| Formula | Space group | System | Theory | Remark | Result |
|---|---|---|---|---|---|
| the reaction Al(CH3)2Cl* → Al(CH3)2* + Cl* on Al-terminated RuAl(100) precovered with 1.9 dmbd per nm² | - | 1.61 nm² cell, dmbd: 2,3-dimethylbutadiene | rev-vdW-DF2 | this method missed its lab check on clean surfaces' barriers; the barrier may be too high, as the path starts above the reactants' lowest state; the saddle has no imaginary mode on a rigid slab; the clean surface's cell may differ in width | energy of the transition state less that on the clean surface, both relative to the gas 0.42 eV |
| a 6-atom Fe cluster on bare ZrN(100) | - | unreacted with the surface | r²SCAN+rVV10 | this method missed its lab check; its magnetic state differs between methods; the flat form isn't level | energy of the heaped or upright form less the flat-lying form -0.60 eV |
| low quartz (SiO2) | - | Li at an interstitial site paired with Zr at the Si position (Li_{i}–Zr_{Si}), charge-state-specific ground-state geometry | DD-r²SCAN | not checked against measurements | lowest principal value of the elastic dipole (positive if it expands the crystal) (charge +1, Fermi level at the valence band top) 0.1 eV; middle principal value of the elastic dipole (positive if it expands the crystal) (charge +1, Fermi level at the valence band top) 2.0 eV; highest principal value of the elastic dipole (positive if it expands the crystal) (charge +1, Fermi level at the valence band top) 12.8 eV |
| SiH4 adsorbed on the mixed nickel/silicon-terminated (111) face of NiSi already covered with 6.9 chlorine atoms per square nanometer | - | A = 1.16 nm² | RPBE//rev-vdW-DF2 | the same calculation in rev-vdW-DF2 missed its lab check on clean surfaces; it binds differently on the clean surface | change in adsorption energy from the clean surface (positive if weaker) 0.39 eV |
| amorphous indium gallium oxide with an atomic In:Ga ratio of 1:5 | - | O atom (neighbours Ga at 1.75 Å (which has 4 O), Ga at 1.76 Å (4 O); 1.56 Å from the defect) at an O vacancy (charge +2; the missing O was bonded to 2 Ga; nearest metals Ga at 2.7 Å, Ga at 2.7 Å, Ga at 2.9 Å, Ga at 2.9 Å and Ga at 3.4 Å), 1 eV broadening, energies calibrated against the measured ZnO peak | r²SCAN with a full core hole | not checked against measurements; a learned potential made the glass; includes a lasting rearrangement of the glass | peak cross-section of the O K-edge absorption (1st of 4 peaks) 0.78 Mb; peak cross-section of the O K-edge absorption (2nd of 4 peaks) 0.90 Mb; peak cross-section of the O K-edge absorption (3rd of 4 peaks) 0.51 Mb; peak cross-section of the O K-edge absorption (4th of 4 peaks) 0.42 Mb |
| α-Al2O3 | R-3c | Ga on Al's site next to La on Al's site, charge -1, spin 1/2, about C1 symmetry, nucleus: Al with 6 O at 1.84 to 1.98 Å, 3.67 Å from the atom with the most spin | HSE06 hybrid DFT | this charge is never the stable one; the isotropic part lacks core polarization | principal ²⁷Al hyperfine value (smallest in size) 6.83 MHz; principal ²⁷Al hyperfine value (middle in size) 7.22 MHz; principal ²⁷Al hyperfine value (largest in size) 8.11 MHz |
| gaseous Zr(NCO)(OMe)3 | - | name: (isocyanato)trimethoxozirconium | binary-encounter-Bethe (BEB) theory on G0W0 levels//ωB97X-D3(BJ) | not checked against measurements | electron-impact ionization rate coefficient (Maxwellian electrons, kT = 2 eV) 4.3e-16 m³/s; electron-impact ionization rate coefficient (Maxwellian electrons, kT = 3 eV) 3.8e-15 m³/s; electron-impact ionization rate coefficient (Maxwellian electrons, kT = 5 eV) 2.7e-14 m³/s; electron-impact ionization rate coefficient (Maxwellian electrons, kT = 10 eV) 1.5e-13 m³/s |
| OH adsorbed on bare tetragonal SrTiO3(001), SrO-ended | - | coverage 0.83 per nm², intact | HSE06-D3//r²SCAN+rVV10 | not checked against measurements; the real surface's reconstruction is left out | adsorption energy (negative if bound) -1.62 eV |
| low-density non-crystalline InGaZnO4 (mass density 4.75 g/cm³) | - | O atom (of a hydroxyl; neighbours In at 2.13 Å (which has 5 O), In at 2.14 Å (6 O); H at 0.965 Å; 0.96 Å from the defect) at interstitial H (charge +1; as a hydroxyl; nearest metals In at 2.6 Å, In at 2.7 Å, Zn at 3.0 Å, Zn at 3.6 Å and Zn at 3.8 Å), 1 eV broadening, energies calibrated against the measured ZnO peak | r²SCAN with a full core hole | such values missed their lab check; a learned potential made the glass | onset of the O K-edge absorption (where the cross-section reaches 0.25 Mb) 533.14 eV; centroid of the O K-edge absorption (over 528 to 548 eV) 539.08 eV; peak energy of the O K-edge absorption (1st of 3 peaks) 534.8 eV; peak energy of the O K-edge absorption (2nd of 3 peaks) 538.4 eV; peak energy of the O K-edge absorption (3rd of 3 peaks) 541.9 eV |
| β-Si3N4(10-10) with 4.5 NH2 and 4.5 NH per nm², after adsorbing 6.0 HF per nm² | - | 1.32 nm² cell | RPBE//r²SCAN+rVV10 | - | shift of the vacuum level from the unmodified surface (against the potential deep in the slab) -0.02 eV |
| zinc-blende BP | F-43m | Pd on B's site | DD-RSH-CAM | a charge may not be stable | highest stable charge 2 e |
| amorphous In2O3 | - | one He atom, at one cell's lowest site, centred 2.41 Å from the nearest atom of the undisturbed glass, closest contact He to O 2.50 Å, at rest | r²SCAN+rVV10 | a learned potential made the glass | harmonic wavenumber of the guest with the glass held still (highest mode) 350 cm-1; harmonic wavenumber of the guest with the glass held still (2nd highest mode) 250 cm-1; harmonic wavenumber of the guest with the glass held still (3rd highest mode) 110 cm-1 |
| amorphous indium gallium zinc oxide with an atomic ratio of In:Ga:Zn = 2:3:1 | - | Ga atom (neighbours O at 1.82, 1.82, 1.84 and 1.93 Å; nearest metal Ga at 3.27 Å; 2.44 Å from the defect) at interstitial H (charge +1; as a hydroxyl; nearest metals Ga at 2.4 Å, Ga at 2.7 Å, Ga at 2.7 Å, Ga at 3.4 Å and In at 3.5 Å) | HSE06 ΔSCF on r²SCAN geometries | not checked against measurements; a learned potential made the glass; without the cell's charged background, about 0.2 eV higher per unit of positive charge | core-level Ga 2p binding-energy shift (relative to its element's mean in the defect-free film) 0.22 eV |
| wurtzite GaN | P63mc | Mn on Ga's site next to Sn on Ga's site, charge 0, spin 5/2, about C1 symmetry, nucleus: Ga with 4 N at 1.90 to 1.98 Å, 3.23 Å from the atom with the most spin, the higher in isotropic coupling's size of 2 such | HSE06 hybrid DFT | the isotropic part lacks core polarization | principal ⁶⁹Ga hyperfine value (smallest in size) 9.04 MHz; principal ⁶⁹Ga hyperfine value (middle in size) 9.80 MHz; principal ⁶⁹Ga hyperfine value (largest in size) 11.2 MHz |
| hydroxylated (001)-oriented monoclinic HfO2 surface with 7.6 × 10¹⁴ bridging OH/cm² | - | band of the O-H stretch of hydrogen-bonded OH bonded to two Hf (the higher in wavenumber of 2 such; one mode per cell) at the reacting site after the step O-H* + MoO2Cl2 → O-MoO2Cl* + HCl, simulation cell of 1.1 nm² | r²SCAN+rVV10 | such values missed their lab check in r2SCAN+rVV10; the product may have lower forms; rough for a hydrogen-bonded group | anharmonic wavenumber (Morse estimate) 3093 cm-1 |
| clean (-111)-oriented monoclinic ZrO2 surface | - | Si atom (bonded to 3 H and Si) of intact adsorbed Si2H6, adsorption density 0.75 nm⁻² | r²SCAN ΔSCF on r²SCAN+rVV10 geometries | not checked against measurements; at best metastable, as a reacted form is lower | core-level Si 2p3/2 binding-energy shift (relative to Si bonded to 3 H and Si in gaseous Si2H6) -1.90 eV; initial-state part of the Si 2p3/2 shift (relative to Si bonded to 3 H and Si in gaseous Si2H6) -0.35 eV; final-state (screening) part of the Si 2p3/2 shift (relative to Si bonded to 3 H and Si in gaseous Si2H6) -1.55 eV |
| S1 Zn1 | F-43m | under [100] uniaxial tensile stress | r2SCAN meta-GGA | - | transverse strain (along [010], at 15% tensile strain) -4.7 %; transverse strain (along [010], at 17.5% tensile strain) -5.2 %; transverse strain (along [010], at 20% tensile strain) -5.7 %; transverse strain (along [010], at 22.5% tensile strain) -6.2 %; transverse strain (along [010], at 25% tensile strain) -6.6 %; transverse strain (along [010], at 27.5% tensile strain) -6.9 % |
| clean Ge(001)-(2×1) under −3.0% biaxial strain | - | neutral Pb atom on Ge's site, surface supercell of 1.20 nm² | HSE06-D3(BJ)//r²SCAN+rVV10 | r2SCAN+rVV10 missed its lab check; includes a rearrangement of the surface | segregation energy from the ninth atomic layer to the second atomic layer (negative if favourable) -0.41 eV; segregation energy from the ninth atomic layer to the third atomic layer (under a dimer row) (negative if favourable) -0.22 eV; segregation energy from the ninth atomic layer to the fourth atomic layer (under a dimer row) (negative if favourable) 0.06 eV |
| zinc-blende AlAs | F-43m | Ti on Al's site, charge +1, atom: Al with 4 As at 2.45 to 2.50 Å, 4.0 Å from the defect | r²SCAN ΔSCF | such values missed their lab check, which had only other elements; one k-point can split like atoms by about 0.3 eV | core-level Al 2p binding-energy shift (relative to the perfect crystal) 0.35 eV; initial-state part of the Al 2p shift (relative to the perfect crystal) 0.37 eV; final-state (screening) part of the Al 2p shift (relative to the perfect crystal) -0.02 eV |
| amorphous indium gallium zinc oxide with an atomic ratio of In:Ga:Zn = 3:1:1 | - | Zn atom (bonded to 5 O; 2.59 Å from the defect) at interstitial H (charge -1; as a hydroxyl; nearest metals In at 2.3 Å, Zn at 2.3 Å, Zn at 2.6 Å, In at 2.7 Å and In at 2.8 Å) | r2SCAN meta-GGA | such values missed their lab check; a learned potential made the glass; it may ionize in a larger cell; metals trap two of the electrons, and in HSE06 such forms are almost never as stable as charge +1 | quadrupole coupling C_Q of ⁶⁷Zn -19.2 MHz; field-gradient asymmetry η 0.75 |
| HfZrO4 | Pc | N on O's site next to Y on Hf's site, an ordered alloy, in its lowest form at each charge | DD-r²SCAN | the supercell may bias an open shell's anisotropy; not checked against measurements | lowest principal value of the elastic dipole (positive if it expands the crystal) (charge +3, Fermi level at the valence band top) 14.5 eV; middle principal value of the elastic dipole (positive if it expands the crystal) (charge +3, Fermi level at the valence band top) 20.3 eV; highest principal value of the elastic dipole (positive if it expands the crystal) (charge +3, Fermi level at the valence band top) 25.0 eV |
| aqueous cleavage of the Si-O bond of Si-OH at a corner of the cube Si8O12, whose other corners bear H (a cluster model of SiO2) by F⁻ | - | extra explicit waters: 3, etchant: 1 M, mechanism: associative | ωB97M-V/SMD//B3LYP-D4 | this method missed its lab check | Gibbs energy barrier at 25 °C (largest rise from the reactants or any minimum reached first) 110.2 kJ/mol; log10 of the Eyring rate per bond in s⁻¹ (25 °C, 1 mol/L of etchant) -6.5; log10 of the second-order Eyring rate constant per bond in L mol⁻¹ s⁻¹ (25 °C, dilute limit) -6.5 |
| amorphous indium gallium oxide with an atomic In:Ga ratio of 1:1 | - | In atom (bonded to 6 O at 2.11 to 2.28 Å), melt-quench model no. 7, without defects | LAK on r²SCAN geometries | such values missed their lab check, which had only other elements; a learned potential made the glass | quadrupole coupling C_Q of ¹¹⁵In 109 MHz |
| HCOOH* → HCO* + OH* on CH2CHCH2-precovered Ir(211) (1.8 CH2CHCH2/nm²) | - | A = 1.09 nm² | rev-vdW-DF2 | this method missed its lab check on clean surfaces' barriers; any barrier to entering the layer is left out | energy of the transition state relative to the gas-phase reactant -0.59 eV |